Simulation summary

[DFT (r2SCAN)] Ni2GeSi [Pmc2_1], (010) face, 5.7 Å thick: surface energy = 2.13 J/m²
[optB88-vdW] Hf3VSe8 [C2/m] (remark: doubtful): N(E) within ~0.4 eV of EF = 0.448 states/eV per atom
[MACE-MPA-0 (machine-learned potential)] GeSiO4 [P21], neutral Si-on-Ge antisite, 24-atom cell, from the pure elements: E_f = -3.51 eV
[DFT (PBE)] GaCo2As, (001)-oriented film, thickness ≈ 9 Å, indices referred to the ordered cell (remark: doubtful): a = 4.623 Å, unit-cell parameter b = 4.638 Å, average nearest-neighbour interatomic distance = 2.347 Å, distance between the outermost atomic planes = 7.970 Å
[DFT (PBEsol)] InBSb2 [P-4m2], Zn substituting for In, 25% Zn: N(E) within ~0.4 eV of EF = 0.221 states/eV per atom
[DFT (PBEsol)] lanthanum silver oxysulfide (LaAgOS) [P4/nmm], neutral missing O atom (v_{O}), 32-atom simulation cell: average outward displacement of the defect's nearest neighbors = 0.102 Å, maximum atomic displacement in the host lattice = 0.168 Å
[MACE-MPA-0 (machine-learned potential)] Ga5BAs6 [Pmm2], Si substituting for As (site 4 of 4), 1 in 12: substitution energy = 1.06 eV
[DFT (PBEsol)] molybdenum monoarsenide (MoAs) [P6_3/mmc]: N(E) within ~0.2 eV of EF = 0.479 states/eV per atom
[DFT (PBE)] MgZnO2 [Pm]: calculated energy gap = 2.16 eV; vs measured: Mg0.5Zn0.5O (alloy): band gap = 4.5 eV (film, metastable solid solution)
[DFT (PBE)] HfZrNbN3 [P3m1], (11-20) surface, 6.4 Å film: average nearest-neighbour interatomic distance = 2.129 Å, distance between the top and bottom atomic planes of the slab = 4.793 Å, closest atom–atom distance = 2.080 Å
[DFT (PBEsol)] CrTiO4 [Pmn2_1], (100) face, 5.8 Å thick: largest local spin magnetic moment μ_spin = 2.022 μ_B
[PBE+D3(BJ)] indium oxybromide (InOBr) [Pmmn], isolated sheet, layer number N = 1: electron band mass = 0.36 m_0
[optB88-vdW] ScSbSe2Te [R3m]: N(E) within ~0.4 eV of EF = 0.193 states/eV per atom
[LAK] Al2GaB2N5 [R3m]: calculated width of the largest electronic gap close to EF = 3.910 eV, calculated energy gap between occupied and unoccupied states = 3.910 eV
[DFT (PBEsol)] InAl2BP4 [Pm]: calculated energy gap = 0.51 eV
[HSEsol] CoZnCa2Si4O12 [C2]: largest local spin magnetic moment μ_spin = 2.722 μ_B